Crystal & Space group & Case & Method & Remark & Result \\
\hline
Ag2Cr2O7 & P-1 & Pb substituting for Ag (5-fold site), 1 in 8 & WC & doubtful: it includes the strain energy of another functional's geometry & substitution energy -1.64 eV \\
As2 Ni4 Sc1 & P4₂/mnm & (001)-oriented surface, 9.3 Å film & HISS & - & DOS within ~0.2 eV of EF 0.461 states/eV per atom \\
rhombohedral BiFeO₃ & - & Rh incorporated on the Bi sublattice (RhBi), 1 in 8 & PBEsol+U & - & total spin magnetic moment of the cell 0.000 μB; highest spin magnetic moment among all atomic sites 4.175 μB \\
F3 Li2 Rb1 & I4/mmm & (100)-oriented surface, 3.9 Å film & WC & doubtful: it includes the strain energy of another functional's geometry & E_surf 0.38 J/m² \\
Al1 Fe1 Ge1 & P4/nmm & (001)-oriented surface, 21.9 Å film & hybrid DFT (HSE06) & - & DOS within ~0.2 eV of EF 0.321 states/eV per atom \\
Br6 Li1 Rb1 Sn1 & P312 & - & hybrid DFT (HSE06) & - & cell volume per atom 36.4 Å^3/atom \\
Ir1 Ni3 Sc2 & R3̄m & neutral vacancy on the Ni sublattice (VNi), 24-atom cell & hybrid DFT (HSE06) & - & DOS within ~0.4 eV of EF 0.589 states/eV per atom \\
Al2 As3 B3 Sb2 & Imm2 & (010)-oriented surface, 5.6 Å film & hybrid DFT (HSE06) & - & calculated Eg 0.00 eV \\
Ir6 Mn1 Ti5 & Immm & Pt incorporated on the Ir sublattice (PtIr) (13-fold site), 1 in 12 & vdW-DF-cx & - & DOS within ~0.4 eV of EF 0.723 states/eV per atom; spin polarization near the Fermi level -11.49 %; total spin magnetic moment of the cell 4.325 μB; highest spin magnetic moment among all atomic sites 2.900 μB \\
Ge1 Hf1 O8 Sn2 & P4̄m2 & neutral vacancy on the O sublattice (VO) (next to 1 Ge and 2 Sn), 24-atom cell & DFT (r2SCAN) & - & calculated largest spacing between adjacent energy levels near the Fermi level 1.297 eV; calculated highest occupied to lowest unoccupied eigenvalue gap 1.297 eV \\
Co2 O7 V2 & C2/m & (010)-oriented surface, 12.7 Å film & r2SCAN+rVV10 & - & electron affinity 4.92 eV \\
TaMoAs2 & P-3m1 & (10-10) surface, 11.5 Å film & MACE-MPA-0 (machine-learned potential) & - & E_surf 1.27 J/m² \\
half-Heusler YbPtSb & - & (110)-oriented surface, 9.2 Å film & DFT (PBEsol) & - & work function 3.63 eV \\
Na2 Nb2 S1 Se3 & P3m1 & neutral vacancy on the Na sublattice (VNa) (next to 3 S and 3 Se), 32-atom cell, from the pure elements & AM05 & doubtful: it includes the strain energy of another functional's geometry & formation energy 1.17 eV \\
Hf2 Mo1 Si2 Ti1 & P2₁/m & (100)-oriented surface, 13.8 Å film & r2SCAN+SOC & doubtful: it includes the strain energy of another functional's geometry & E_surf 2.63 J/m² \\
B3 C1 Fe1 Mn3 & Pm & - & DFT (r2SCAN) & - & B0 216 GPa \\
Ga2 Ir2 Ta2 Zr1 & R3̄m & (101̄1)-oriented surface, 3.7 Å film & hybrid DFT (HSE06) & - & calculated Eg 0.00 eV \\
Al1 In3 Mn6 Sn2 Zr1 & P6̄m2 & - & DFT (r2SCAN) & - & cell volume per atom 18.7 Å^3/atom \\
Ag1 Al1 Au4 Zn2 & R3̄m & neutral antisite Au on the Zn sublattice (AuZn), 32-atom cell, from the pure elements & r2SCAN+SOC & doubtful: it includes the strain energy of another functional's geometry & formation energy 0.40 eV \\
Al1 Ga1 S2 Se2 Zn1 & P222 & - & DFT (r2SCAN) & - & cell volume per atom 22.2 Å^3/atom \\
C2 O1 Ti6 & P4₂/mnm & B incorporated on the C sublattice (BC), 25% B & hybrid DFT (HSE06) & - & DOS within ~0.4 eV of EF 0.405 states/eV per atom \\
Ca1 La2 Zn1 & P4mm & (110)-oriented surface, 10.3 Å film & r2SCAN+SOC & - & DOS within ~0.2 eV of EF 1.105 states/eV per atom \\
Cd1 Cr2 H4 K2 O10 & P1̄ & - & hybrid DFT (HSE06) & - & formation enthalpy -1.48 eV atom⁻¹ \\
Al5 Co2 Cu5 & P3m1 & - & EAM (force field) & doubtful: it relaxed to a cell whose proportions differ from the given one's by over 8% & B0 85 GPa \\